crystal & symmetry & system & method & remark & result \\
\hline
Hf$_{7}$As$_{4}$ & C2/m & interstitial fluorine (F$_{i}$) & r2SCAN & - & binding energy E$_{b}$ of one inserted F atom 3.45 eV; change in cell volume induced by one extra fluorine atom 9.5 Å3; net cell magnetic moment change ΔM for one added F atom -3.57 Bohr magnetons \\
InGaO$_{2}$ & R$\bar{3}$m & interstitial fluorine (F$_{i}$) & r2SCAN & with one O atom pushed out of its site, may include the filling of a band, with the framework broken & binding energy E$_{b}$ of one inserted F atom 2.15 eV \\
GeSi7 & P-43m & interstitial F & r2SCAN & with the framework broken & binding energy E$_{b}$ of one inserted F atom 1.55 eV \\
TiMoAl6 & P4/mmm & interstitial F & r2SCAN & - & binding energy E$_{b}$ of one inserted F atom 0.93 eV; change in cell volume induced by one extra fluorine atom 15.8 Å3; net cell magnetic moment change ΔM for one added F atom 0.00 Bohr magnetons \\
ScRhAl$_{5}$ & P4/mmm & interstitial fluorine (F$_{i}$) & MS2 & - & binding energy E$_{b}$ of one inserted F atom 2.36 eV; change in cell volume induced by one extra fluorine atom 9.0 Å3; net cell magnetic moment change ΔM for one added F atom 0.00 Bohr magnetons \\
Ni$_{3}$Cu & I4/mmm & interstitial fluorine (F$_{i}$) & r2SCAN & - & binding energy E$_{b}$ of one inserted F atom -0.96 eV; change in cell volume induced by one extra fluorine atom 16.0 Å3; net cell magnetic moment change ΔM for one added F atom 0.88 Bohr magnetons \\
lead zirconate titanate 50/50 (Pb$_{2}$ZrTiO$_{6}$) & P4mm & interstitial fluorine (F$_{i}$) & r2SCAN & with one O atom pushed out of its site, with the framework broken & binding energy E$_{b}$ of one inserted F atom 0.43 eV \\
Ni5Ge2 & P63cm & interstitial F & r2SCAN & with the framework broken & binding energy E$_{b}$ of one inserted F atom 0.49 eV \\
Sc$_{3}$InN$_{2}$ & P6$_{3}$/mmc & interstitial fluorine (F$_{i}$) & r2SCAN & - & binding energy E$_{b}$ of one inserted F atom 3.77 eV; change in cell volume induced by one extra fluorine atom 10.1 Å3; net cell magnetic moment change ΔM for one added F atom 0.00 Bohr magnetons \\
HfNbC & Pmn2$_{1}$ & interstitial fluorine (F$_{i}$) & r2SCAN & - & binding energy E$_{b}$ of one inserted F atom 2.82 eV; change in cell volume induced by one extra fluorine atom 2.4 Å3; net cell magnetic moment change ΔM for one added F atom 0.00 Bohr magnetons \\
Ta$_{3}$GaC & Cmcm & interstitial fluorine (F$_{i}$) & r2SCAN & - & binding energy E$_{b}$ of one inserted F atom 1.43 eV; change in cell volume induced by one extra fluorine atom 7.7 Å3; net cell magnetic moment change ΔM for one added F atom 0.00 Bohr magnetons \\
Ni$_{2}$GeSi & P2$_{1}$/m & interstitial fluorine (F$_{i}$) & r2SCAN & with the framework broken & binding energy E$_{b}$ of one inserted F atom 0.13 eV \\
DyPtBi & F$\bar{4}$3m & interstitial fluorine (F$_{i}$) & r2SCAN & 4f moments left out & binding energy E$_{b}$ of one inserted F atom 3.48 eV; change in cell volume induced by one extra fluorine atom 4.0 Å3; net cell magnetic moment change ΔM for one added F atom 0.00 Bohr magnetons \\
YTa$_{3}$N$_{6}$ & P2$_{1}$/m & interstitial fluorine (F$_{i}$) & r2SCAN & may include the filling of a band, with the framework broken & binding energy E$_{b}$ of one inserted F atom 1.52 eV \\
Y3Ni19B10 & C2/m & interstitial F & r2SCAN & - & binding energy E$_{b}$ of one inserted F atom 2.14 eV; change in cell volume induced by one extra fluorine atom 8.4 Å3; net cell magnetic moment change ΔM for one added F atom 0.00 Bohr magnetons \\
Re$_{2}$RhPt$_{8}$ & C2/m & interstitial fluorine (F$_{i}$) & r2SCAN & - & binding energy E$_{b}$ of one inserted F atom -2.16 eV; change in cell volume induced by one extra fluorine atom 15.7 Å3; net cell magnetic moment change ΔM for one added F atom 0.00 Bohr magnetons \\
HfTi$_{3}$N$_{2}$ & Amm2 & interstitial fluorine (F$_{i}$) & r2SCAN & - & binding energy E$_{b}$ of one inserted F atom 3.02 eV; change in cell volume induced by one extra fluorine atom 3.6 Å3; net cell magnetic moment change ΔM for one added F atom 0.00 Bohr magnetons \\
TaW & Cmmm & interstitial fluorine (F$_{i}$) & r2SCAN & - & binding energy E$_{b}$ of one inserted F atom -0.50 eV; change in cell volume induced by one extra fluorine atom 11.2 Å3; net cell magnetic moment change ΔM for one added F atom 0.00 Bohr magnetons \\
Ti5Al2C3 & R-3m & interstitial F & r2SCAN & - & binding energy E$_{b}$ of one inserted F atom 3.04 eV; change in cell volume induced by one extra fluorine atom 4.1 Å3; net cell magnetic moment change ΔM for one added F atom 0.00 Bohr magnetons \\
YGe$_{64}$ & P$\bar{4}$3m & interstitial fluorine (F$_{i}$) & r2SCAN & - & binding energy E$_{b}$ of one inserted F atom 3.52 eV; change in cell volume induced by one extra fluorine atom 6.2 Å3; net cell magnetic moment change ΔM for one added F atom 0.00 Bohr magnetons \\
TaNbC & P3m1 & interstitial fluorine (F$_{i}$) & r2SCAN & - & binding energy E$_{b}$ of one inserted F atom 1.55 eV; change in cell volume induced by one extra fluorine atom 8.7 Å3; net cell magnetic moment change ΔM for one added F atom 0.00 Bohr magnetons \\
Hf$_{3}$GeN & Cmcm & interstitial fluorine (F$_{i}$) & r2SCAN & - & binding energy E$_{b}$ of one inserted F atom 2.96 eV; change in cell volume induced by one extra fluorine atom 7.5 Å3; net cell magnetic moment change ΔM for one added F atom 0.00 Bohr magnetons \\
Co7Ga3 & C2/m & interstitial F & r2SCAN & with a doubt in its output & binding energy E$_{b}$ of one inserted F atom -0.69 eV \\
Hf$_{7}$SiO$_{16}$ & P1 & interstitial fluorine (F$_{i}$) & r2SCAN & - & binding energy E$_{b}$ of one inserted F atom 0.51 eV; change in cell volume induced by one extra fluorine atom 8.7 Å3; net cell magnetic moment change ΔM for one added F atom 1 Bohr magnetons \\
n = 3 Ruddlesden–Popper Sr$_{4}$Ti$_{3}$O$_{10}$ & - & interstitial fluorine (F$_{i}$) & r2SCAN & may include the filling of a band & binding energy E$_{b}$ of one inserted F atom 1.66 eV \\
Ti$_{5}$O$_{2}$ & C2/c & interstitial fluorine (F$_{i}$) & r2SCAN & - & binding energy E$_{b}$ of one inserted F atom 3.22 eV; change in cell volume induced by one extra fluorine atom 4.3 Å3; net cell magnetic moment change ΔM for one added F atom 0.00 Bohr magnetons \\
Hf$_{6}$N$_{5}$ & C2/m & interstitial fluorine (F$_{i}$) & r2SCAN & - & binding energy E$_{b}$ of one inserted F atom 2.60 eV; change in cell volume induced by one extra fluorine atom 5.4 Å3; net cell magnetic moment change ΔM for one added F atom 0.00 Bohr magnetons \\
HfTi$_{4}$N$_{4}$ & I4/m & interstitial fluorine (F$_{i}$) & r2SCAN & - & binding energy E$_{b}$ of one inserted F atom 3.27 eV; change in cell volume induced by one extra fluorine atom 3.8 Å3; net cell magnetic moment change ΔM for one added F atom 0.00 Bohr magnetons \\
La$_{15}$Ni$_{8}$O$_{32}$ & Cm & interstitial fluorine (F$_{i}$) & r2SCAN & - & binding energy E$_{b}$ of one inserted F atom 3.34 eV; change in cell volume induced by one extra fluorine atom 6.8 Å3; net cell magnetic moment change ΔM for one added F atom -1 Bohr magnetons \\
Sc3SeS2 & Immm & interstitial F & r2SCAN & - & binding energy E$_{b}$ of one inserted F atom 3.18 eV; change in cell volume induced by one extra fluorine atom 20.6 Å3; net cell magnetic moment change ΔM for one added F atom 0.00 Bohr magnetons \\
IrGe$_{4}$ & P3$_{1}$21 & interstitial fluorine (F$_{i}$) & r2SCAN & - & binding energy E$_{b}$ of one inserted F atom 2.06 eV; change in cell volume induced by one extra fluorine atom 10.5 Å3; net cell magnetic moment change ΔM for one added F atom 0.00 Bohr magnetons \\
FeNi7 & Fm-3m & interstitial F & r2SCAN & - & binding energy E$_{b}$ of one inserted F atom -1.02 eV; change in cell volume induced by one extra fluorine atom 15.2 Å3; net cell magnetic moment change ΔM for one added F atom 0.84 Bohr magnetons \\